rhombohedral Y2CBr2 [R-3m], +1.2% shear strain between [11-20] and [0001] | r²SCAN+D3(BJ) | lowest zone-center optical phonon frequency (negative if imaginary): 78.94 cm-1
tetragonal WPtCd [P4/nmm] | DFT (r2SCAN) | lowest zone-center optical phonon frequency (negative if imaginary): 25.27 cm-1